DFT results

S3 Ta1 Te1 W1 (P3m1) by optB88-vdW (remark: doubtful) => DOS within ~0.4 eV of E_F 0.377 states/eV per atom
Ge2 Pt1 Zr1 (Pmn2₁) by r2SCAN => DOS within ~0.4 eV of E_F 0.378 states/eV per atom
Re1 Ta1 (Cmmm), point defect Mn_Re, 1 out of 16 by r2SCAN => DOS within ~0.4 eV of E_F 0.507 states/eV per atom, spin polarisation in the vicinity of the Fermi level 5.87 %, total spin moment m_s of the cell 2.831 μ_B, maximum site-projected spin moment 3.227 μ_B
Hg1 Li1 (R3̄m), point defect Nᵢ×, 32-atom simulation cell by PBEsol => DOS within ~0.4 eV of E_F 0.298 states/eV per atom
Ge4 Si3 Sn1 (P3m1), point defect Bi_Sn, 1 out of 4 by LDA => DOS within ~0.4 eV of E_F 0.129 states/eV per atom
CeCo2Si2 (I4/mmm), neutral Co-on-Ce antisite, 25-atom cell by RPBE => DOS within ~0.4 eV of E_F 1.211 states/eV per atom
S5 Se1 Ti6 (P6̄m2) by r2SCAN (remark: doubtful: the average over energy may be far from the value at the Fermi level itself, and can even change the other way) => DOS within ~0.4 eV of E_F 0.539 states/eV per atom
TaWS4 (P-6m2) by rev-vdW-DF2 => DOS within ~0.4 eV of E_F 0.337 states/eV per atom
C3 La2 (I4̄3d) by r2SCAN+D3(BJ) => DOS within ~0.4 eV of E_F 0.610 states/eV per atom
Ge1 Nb1 Si1 Ti1 (Pmmm), point defect Ta_Nb (site 1 of 2), 25% Ta substitution by PBE => DOS within ~0.4 eV of E_F 0.510 states/eV per atom
VNbO4 (P21/c) by PBE => DOS within ~0.4 eV of E_F 0.411 states/eV per atom, spin polarisation in the vicinity of the Fermi level 77.20 %, maximum site-projected spin moment 1.607 μ_B
Co3 Ge1 Si2 Ti3 (P31m), point defect Ge_Si×, 27-atom simulation cell by PBEsol => DOS within ~0.4 eV of E_F 0.731 states/eV per atom